DFT results

| Compound | Space group | Functional | Formation energy [eV per atom] |
|---|---|---|---|
| Fe25Mo4 | #217 | DFT-r2SCAN | 0.14 |